With PET-OMat-S (machine-learned potential), we obtain for trigonal Ag₂LaCaAs₂ [P3̄m1, trigonal] an atomic volume of 23.5 Å^3/atom.
Calculations on trigonal Sc₂O₂S (scandium oxysulfide) [P3̄m1, trigonal] with N12 yield an incompressibility of 151 GPa.